DFT results

| Formula | Space group | Case | Functional | Remark | Result |
|---|---|---|---|---|---|
| (010) face of orthorhombic NiSi (Pnma, b shortest), initially bare, with chlorine adsorbed at an areal density of 10.6 atoms nm⁻² | - | removal of one surface atom as SiCl4(g), surface unit cell of 1.13 nm² | RPBE//r2SCAN+rVV10 | not checked against measurements; a rebuilt layer, which a real surface needn't reach; an upper bound; the starting surface has a lower form | removal energy (at the easiest site found, with any ligands taken from the surface) -0.67 eV |
| wurtzite AlN | P6_3mc, no. 186 | Ge_Al center | r2SCAN meta-GGA | - | unpaired electrons (charge +1) 0.0; unpaired electrons (charge 0) 1; unpaired electrons (charge -1) 0.0 |
| Pt cluster with 2 atoms on Ti(0001) | - | most stable horizontal arrangement | DFT (PBEsol) | includes a change of the slab's own moment; the program warned about an electronic state; the slab's magnetism may be an artefact | shortest Pt-Pt distance within the cluster 2.99 Å; shortest distance to a surface Ti atom 2.42 Å; net Hirshfeld spin moment on the cluster 0.0 μB; adhesion energy against the free cluster frozen in this shape (positive if bound) 13.44 eV |
| isolated neutral Al–Cu atom pair | - | lowest state found, V(r)/(Z_1Z_2e²/4πε_0r) | scalar-relativistic r2SCAN | not checked against measurements | screening function (0.2 Å apart) 0.265; screening function (0.25 Å apart) 0.211; screening function (0.3 Å apart) 0.165; screening function (0.35 Å apart) 0.130; screening function (0.4 Å apart) 0.104; screening function (0.45 Å apart) 0.0837 |
| the gas-phase reaction CH3C(O)OH + cyclo[CH2SiH2CH2SiH2] → CH3SiH2CH2SiH2OC(CH3)O | - | second reactant: a molecular model of a carbosilane ring of two Si; surface modeled: a low-k organosilicate | ωB97X-D3(BJ) | - | H-O distance (reacting bond in the first reactant) 0.97 Å; H-O Mayer bond order (reacting bond in the first reactant) 0.95; Si-C distance (reacting bond in the second reactant) 1.89 Å; Si-C Mayer bond order (reacting bond in the second reactant) 1.03; Hirshfeld charge on the Si at the reaction site in the second reactant 0.34 e |
| gaseous SnMe(NH2)2⁻ | - | singlet, anion of: diamido(methyl)tin | ωB97X-D3(BJ) | - | Hirshfeld charge on the Sn atom 0.02 e; Hirshfeld charge on the methyl ligand -0.30 e; Hirshfeld charge on each amido ligand -0.36 e |
| CoCl2 + H⁻ channel of DEA to gaseous CoHCl2 | - | - | r2SCAN-D4//ωB97X-D3(BJ) | not checked against measurements | thermochemical threshold energy at 0 K 0.89 eV |
| amorphous InGaZnO4 with 6.9 OH per nm² | - | Si atom (in a molecule with no bond to the surface; bonded to N and 3 C; one of 2 alike) of intact adsorbed SiMe3(NHSiMe3), coverage 0.86 per nm² | r2SCAN+rVV10 | one small patch, and a learned potential made the glass; the surface is metastable, as it has a lower form | bond length Si-N 1.76 Å; bond length Si-C 1.87 Å; height above the adsorbate-free surface's top heavy atom 1.7 Å |
| clean Ru(0001) | - | reaction [C3H7O]* + HfCl4 → Cl* + [C3H7O]HfCl3* at a full inhibitor layer of isopropanol (bound by iPrOH → C3H7O* + ½ H2; 3.8 per nm²), less one molecule per cell,, 1.57 nm² supercell, gas pressure 10 Pa | transition-state theory on optB88-vdW//r2SCAN+rVV10 | not checked against measurements; a higher saddle may lie on the way; an unconfirmed saddle; the product can fall back, so it assumes a further step that takes 1 s; the separated products may be too high; with estimated vibrations | log10 of the net rate per site in s⁻¹, ignoring competing reactions (150 °C) -2.8; log10 of the net rate per site in s⁻¹, ignoring competing reactions (250 °C) -2.3; log10 of the net rate per site in s⁻¹, ignoring competing reactions (350 °C) -1.9 |
| a shorted capacitor of tetragonal (P4mm) PbTiO3 (001) between Pt(001) electrodes | - | 17 cation planes thick, ending in PbO, at -3% biaxial strain, fcc Pt strained to fit the film, abrupt single-domain model, planes counted from the interface that the polarization points away from | r2SCAN+rVV10 | not checked against measurements | density of states at the Fermi level in cation plane 7 7e-06 per eV per cation; density of states at the Fermi level in cation plane 8 9.7e-07 per eV per cation; density of states at the Fermi level in cation plane 9 7.9e-07 per eV per cation; density of states at the Fermi level in cation plane 10 3.4e-07 per eV per cation; density of states at the Fermi level in cation plane 11 5.3e-06 per eV per cation; density of states at the Fermi level in cation plane 12 7.9e-06 per eV per cation |
| reaction SiCl2I* → SiCl2* + I* on Si-terminated ZrSi2(021) (axes c < a < b) | - | - | r2SCAN+rVV10//rev-vdW-DF2 | not checked against measurements | reaction energy (each species adsorbed separately) -1.01 eV |
| H-covered Si(110) with one adatom bound to each topmost Si | - | etch step H(g) → H (on the site's own Si), with the surface's Si-Si (the named bond) parted (the first reaction of H• near the Si-Si back bond of (*Si)(*SiH)SiH2; once the site has reacted with 1 H2), 1.25 nm² supercell | HSE06-D3(BJ)//r2SCAN+rVV10 | not checked against measurements | reaction energy (from the separated reactants to the product) -1.37 eV |
| a Si dangling bond (backed by three C) near the interface of Al2O3 on 4H-SiC(0001) | - | 0.9 Å into the 4H-SiC from interface 1, the Si face, (0001), of 4H-SiC against Al2O3, total charge 0, reaction: Si• + H2 → Si-H + H | LC-ωPBE | one path at one site in one model; the end was held apart, and is no minimum; a doubtful saddle; no saddle lies above both ends; the same calculation in HSE06 missed its lab check | reverse barrier 0.00 eV |
| Ag | Fm-3m, no. 225 | F interstitial migration | r2SCAN + harmonic transition-state theory | not checked against measurements; most of the impurity would be trapped at vacancies, so a measured diffusivity would be lower | log10 of the diffusivity in m²/s (100 °C) -10.7; log10 of the diffusivity in m²/s (400 °C) -8.8; log10 of the diffusivity in m²/s (800 °C) -7.9; activation energy of diffusion (Arrhenius slope at 400 °C) 0.31 eV; log10 of the diffusion prefactor D0 in m²/s (400 °C) -6.4 |
| WOCl4 on the hydroxylated (-111) facet of monoclinic-phase ZrO2 bearing 4.5 bridging OH nm⁻² | - | molecular adsorbate, areal density 0.75 nm⁻² | r2SCAN+rVV10 | a bond of the surface opens | deformation energy of the surface 2.05 eV; deformation energy of the adsorbate 3.65 eV; interaction energy of the deformed adsorbate and surface -8.28 eV; nonlocal dispersion term of the adsorption energy -0.62 eV; zero-point energy change on adsorption 0.03 eV; highest harmonic wavenumber of the adsorbate 983 cm-1 |
| 4H-SiC | P63mc | Si on C's site next to interstitial H, 4H polytype, charge 0, spin 1/2, on the hexagonal site of C, about Cs symmetry, nucleus: Si with 1 H at 1.66 Å and 4 Si at 2.15 to 2.19 Å, part of the defect, 1.66 Å from the atom with the most spin | PBEsol on HSE06 geometries | this charge is never the stable one; the isotropic part lacks core polarization | isotropic ²⁹Si hyperfine coupling a -49.3 MHz; axial ²⁹Si hyperfine coupling b (A∥ = a + 2b) -10.2 MHz |
| WC | P-6m2, no. 187 | free-standing 2.41 nm thick (0001) film, 17 atomic planes, both outermost planes W, [11-20] transport at 300 K, from projections onto atom-centered spheres | r2SCAN meta-GGA | - | share of the ballistic conductance (layer 7 from the top, W) 6.7 %; share of the ballistic conductance (layer 8 from the top, C) 1.2 %; share of the ballistic conductance (layer 9 from the top, W) 6.8 % |
| gas-phase reaction Re(SiH3)(CO)5 → Re(CO)5 + SiH3 | - | - | CCSD(T)//PBE0-D3(BJ) | not checked against measurements | bond dissociation enthalpy at 298 K 291.6 kJ/mol |
| TaN(100) (cubic, clean, distorted) | - | F atom (bonded to Ta of the surface; F-surface Ta 1.91 Å; one of 2 alike) of reacted NF3 (split into N (on Ta) and 3 × F (on Ta)), coverage = 0.65/nm2 | r2SCAN ΔSCF on r2SCAN+rVV10 geometries | not checked against measurements; the thin slab distorts; the surface is metastable, as it has a lower form; the slab is probably too thin, so it may be 0.4 eV off; other products may be lower | core-level F 1s binding-energy shift (relative to F bonded to N in gaseous NF3, after adding the adsorbate-free surface's work function) -7.38 eV; initial-state part of the F 1s shift (relative to F bonded to N in gaseous NF3, after adding the adsorbate-free surface's work function) -4.24 eV; final-state (screening) part of the F 1s shift (relative to F bonded to N in gaseous NF3, after adding the adsorbate-free surface's work function) -3.14 eV |
| (Sc, Cl)-codoped TiO2 in the α-PbO2 structure (1 Sc_Ti + 1 Cl_O in 8 f.u.) | - | lowest-energy configuration found, zero stress, space group P1 | HSE06 on r2SCAN+rVV10 geometries | not checked against measurements; the α-PbO2-type cell's phonons weren't tested | calculated band gap 4.17 eV |
| hexagonal wurtzite Al0.67Sc0.33N having Zn on 12.5% of its cation sites and compensating vacancies on 4.17% of its N sites | - | fully relaxed Al26Sc16Zn6N46 supercell, one special quasi-random structure | HSE06 hybrid DFT | the same calculation in r2SCAN+rVV10 missed its lab check | electromechanical coupling kt² 21.4 % |
| gas-phase dissociative ionization e⁻ + VCl3(NHMe) → VCl2(NHMe)⁺ + Cl + 2 e⁻ | - | - | r2SCAN-D4//ωB97X-D3(BJ) | not checked against measurements; the double hybrid and the other functionals disagree | thermochemical threshold energy at 0 K 11.58 eV |
| Al(CH3CH(CH2)CH3)Cl2 adsorbed on Al-terminated Al3Ta(110) | - | - | detailed balance with unit sticking on RPBE//rev-vdW-DF2 | the same calculation in rev-vdW-DF2 missed its lab check on binding energies | log10 of the desorption rate constant in s⁻¹ (200 °C) 8.6; log10 of the desorption rate constant in s⁻¹ (300 °C) 10.2; log10 of the desorption rate constant in s⁻¹ (400 °C) 11.3 |
| the reaction CH3NH* → CH3N* + H* on Ni-terminated δ-Ni2Si(100) (axes b < a < c) | - | - | r2SCAN+rVV10//rev-vdW-DF2 | the same calculation in rev-vdW-DF2 missed its lab check | activation barrier from the adsorbed reactant 1.52 eV |